Computed values

According to r2SCAN meta-GGA, ruthenium at the Σ19 (331)[1-10] symmetric tilt grain boundary in face-centered cubic copper (one solute atom per 1.11 nm²) (remark: this method missed its lab check) has a segregation energy from a substitutional site in bulk Cu (negative if bound) (most stable site) of -0.12 eV.